Computed values

* SiO2 on Si(001) (model 3), added O atom (bonded to 1 H at 0.97 Å and 1 Si at 1.64 Å with an angle of 119°; 0.1 Å into the amorphous SiO2 from the interface) at a Si dangling bond (backed by three Si, a centre of the Pb family) with added OH (charge 0; 0.3 Å into the Si from the interface) in a stack: HSE06 (remark: one small model of the interface; includes a wider rearrangement of the stack; atoms move off their sites) intrinsic-atomic-orbital (IAO) charge of O (ground state) -0.84 e
* HfO2/SiO2/Si(001), O atom (bonded to 2 Si at 1.59 to 1.65 Å with an angle of 136°; 2.7 Å from the defect's centre; 0.6 Å into the amorphous SiO2 from the SiO2/HfO2 interface nearest the channel's upper face) at an O vacancy (charge 0; 2.7 Å into the amorphous SiO2 from the SiO2/HfO2 interface nearest the channel's upper face) in a stack: HSE06 (remark: one small model of the interface) intrinsic-atomic-orbital (IAO) charge of O (ground state) -0.90 e